DFT results

r²SCAN+rVV10 with HSE06 band edges run on P6₃/mmc SrIn₂P₂(0001)/P4/nmm LaOF(101) heterostructure finished: valence offset (film less substrate) = 2.90 eV, conduction offset (film less substrate) = -2.49 eV
r²SCAN+rVV10 with HSE06 band edges run on F4̄3m InSb(110)/Pnnm CaCl₂(110) heterostructure finished: valence offset (film less substrate) = 3.95 eV, conduction offset (film less substrate) = -3.01 eV
r²SCAN+rVV10 with HSE06 band edges run on P3₁21 Te(101̄0)/P4/nmm TmOI(001) heterostructure (remark: 4f levels left out) finished: valence offset (film less substrate) = 1.97 eV, conduction offset (film less substrate) = -1.63 eV
r²SCAN+rVV10 with HSE06 band edges run on P4₂/mnm MnO₂(101)/P4bm Ba₂TiSi₂O₈(100) heterostructure finished: valence offset (film less substrate) = 1.52 eV, conduction offset (film less substrate) = -2.57 eV
r²SCAN+rVV10 with HSE06 band edges run on Fm3̄m NaCl(100)/I4̄2m Ag₂ZnSnS₄(001) heterostructure finished: valence offset (film less substrate) = -2.44 eV, conduction offset (film less substrate) = 2.92 eV
r²SCAN+rVV10 with HSE06 band edges run on R-3m GeSb2Te4(0001) on P-3m1 La2O3(01-11) finished: valence offset (film less substrate) = 1.56 eV, conduction offset (film less substrate) = -3.49 eV
r²SCAN+rVV10 with HSE06 band edges run on P42/mnm RuIn3(100) on P41212 TeO2(110) finished: valence offset (film less substrate) = 0.926 eV, conduction offset (film less substrate) = -2.64 eV
r²SCAN+rVV10 with HSE06 band edges run on P3̄m1 SrZn₂As₂(0001)/Fd3̄m Ge(111) heterostructure finished: valence offset (film less substrate) = -0.347 eV, conduction offset (film less substrate) = 0.0699 eV
r²SCAN+rVV10 with HSE06 band edges run on Pmc2₁ ScAlN₂(010) [wurtzite (10-10)]/Cmcm Sr₂Ta₂O₇(010) heterostructure, fit 2 finished: valence offset (film less substrate) = 3.33 eV, conduction offset (film less substrate) = 3.18 eV
r²SCAN+rVV10 with HSE06 band edges run on Fd3̄m Ag₂MoO₄(111)/P6₃/mmc MoSe₂(0001) heterostructure finished: valence offset (film less substrate) = -0.120 eV, conduction offset (film less substrate) = 1.97 eV
r²SCAN+rVV10 with HSE06 band edges run on Pna21 ZnSiN2(100) on Pm-3m Ca3SnO(100) finished: valence offset (film less substrate) = -3.61 eV, conduction offset (film less substrate) = 1.03 eV
r²SCAN+rVV10 with HSE06 band edges run on I4/mmm Ba2SnO4(001) on P63/mmc WSe2(0001) finished: valence offset (film less substrate) = -0.166 eV, conduction offset (film less substrate) = 2.84 eV
r²SCAN+rVV10 with HSE06 band edges run on I4/mmm Ba4As2O(001) on P2/c ScNbO4(110) finished: valence offset (film less substrate) = 4.51 eV, conduction offset (film less substrate) = 0.508 eV
r²SCAN+rVV10 with HSE06 band edges run on Fm-3m NaCl(110) on F-43m AlSb(110), fit 2 finished: valence offset (film less substrate) = -4.34 eV, conduction offset (film less substrate) = 0.788 eV
r²SCAN+rVV10 with HSE06 band edges run on I4/mcm KN₃(112)/P6₃/mmc WSe₂(0001) heterostructure finished: valence offset (film less substrate) = -0.490 eV, conduction offset (film less substrate) = 3.61 eV
r²SCAN+rVV10 with HSE06 band edges run on I4̄2m Cu₂CdSiTe₄(001)/P4/nmm Bi₂OS₂(001) heterostructure finished: valence offset (film less substrate) = 1.10 eV, conduction offset (film less substrate) = 1.30 eV
r²SCAN+rVV10 with HSE06 band edges run on C2/m As₂Te₃(100)/P4mm BaTiO₃(100) heterostructure finished: valence offset (film less substrate) = 2.05 eV, conduction offset (film less substrate) = -0.568 eV
r²SCAN+rVV10 with HSE06 band edges run on P4/nmm LaSF(001)/R3̄m KDyS₂(0001) heterostructure (remark: 4f levels left out) finished: valence offset (film less substrate) = -2.38 eV, conduction offset (film less substrate) = -3.19 eV
r²SCAN+rVV10 with HSE06 band edges run on R3̄m LaCuO₂(011̄2)/P6₃/mmc MoTe₂(0001) heterostructure finished: valence offset (film less substrate) = -0.593 eV, conduction offset (film less substrate) = 2.02 eV
r²SCAN+rVV10 with HSE06 band edges run on F4̄3m AlP(110)/P2₁3 RuSi(110) heterostructure finished: valence offset (film less substrate) = -1.27 eV, conduction offset (film less substrate) = 0.302 eV
r²SCAN+rVV10 with HSE06 band edges run on Pnma GeSe(001)/Pna2₁ ZnGeN₂(010) heterostructure finished: valence offset (film less substrate) = 1.83 eV, conduction offset (film less substrate) = -0.102 eV
r²SCAN+rVV10 with HSE06 band edges run on I4₁/a BaMoO₄(001)/P4̄m2 AlGaAs₂(001) [zincblende (100)] heterostructure finished: valence offset (film less substrate) = -4.35 eV, conduction offset (film less substrate) = -0.573 eV
r²SCAN+rVV10 with HSE06 band edges run on F-43m CdTe(110) on Pnma PbBi2S4(001) finished: valence offset (film less substrate) = 0.410 eV, conduction offset (film less substrate) = 0.420 eV
r²SCAN+rVV10 with HSE06 band edges run on Fd3̄m Gd₂Ti₂O₇(110)/I4̄2d SiO₂(100) heterostructure (remark: 4f levels left out) finished: valence offset (film less substrate) = 0.858 eV, conduction offset (film less substrate) = -2.48 eV
r²SCAN+rVV10 with HSE06 band edges run on Fm3̄m NaCl(110)/F4̄3m Li₂AgSb(110) heterostructure, fit 2 finished: valence offset (film less substrate) = -4.90 eV, conduction offset (film less substrate) = 1.12 eV
r²SCAN+rVV10 with HSE06 band edges run on Pmn2₁ Ag₃PS₄(110)/Pna2₁ MgGeN₂(100) heterostructure finished: valence offset (film less substrate) = 0.987 eV, conduction offset (film less substrate) = -0.883 eV
r²SCAN+rVV10 with HSE06 band edges run on P2/c YTaO₄(001)/P4̄3m Cu₃VSe₄(110) heterostructure finished: valence offset (film less substrate) = -3.49 eV, conduction offset (film less substrate) = 0.441 eV
r²SCAN+rVV10 with HSE06 band edges run on P4₂/mbc PdSe(100)/R3̄m RbErO₂(0001) heterostructure (remark: 4f levels left out) finished: valence offset (film less substrate) = -0.0429 eV, conduction offset (film less substrate) = -4.22 eV
r²SCAN+rVV10 with HSE06 band edges run on Fm3̄m CaS(100)/Fm3̄m BaO(100) heterostructure finished: valence offset (film less substrate) = 1.05 eV, conduction offset (film less substrate) = 1.22 eV
r²SCAN+rVV10 with HSE06 band edges run on F4̄3m BAs(110)/Pm3̄m SrTiO₃(110) heterostructure finished: valence offset (film less substrate) = 2.68 eV, conduction offset (film less substrate) = 1.10 eV
r²SCAN+rVV10 with HSE06 band edges run on F-43m SiC(110) on Pnma GeSe(001) finished: valence offset (film less substrate) = -1.08 eV, conduction offset (film less substrate) = -0.185 eV
r²SCAN+rVV10 with HSE06 band edges run on P-3m1 SnS2(0001) on P63mc ZnO(0001)B, fit 2 finished: valence offset (film less substrate) = -1.10 eV, conduction offset (film less substrate) = -1.34 eV